Computed values

- Mn$_{2}$NdBaO$_{5}$ (P4/mmm, tetragonal): DFT-HSE06 density of states within about 0.2 eV of the Fermi level 0.067 states/eV per atom, spin polarisation near the Fermi level 89.63 %, largest spin moment on one atom 4.092 μB
- La4GeAsTe2 (P2/m), -0.5% biaxial strain in the (010) plane: PET-MAD-S 1.6 (machine-learned potential) volume 32 Å³ per atom
- Sc$_{6}$SnTe$_{10}$ (R$\bar{3}$m, rhombohedral): M08-HX calculated smallest direct gap 3.553 eV
- Ni$_{3}$ZrSr$_{2}$Sb$_{4}$ (P$\bar{4}$m2, tetragonal): DFT-HSE06 density of states within about 0.2 eV of the Fermi level 0.350 states/eV per atom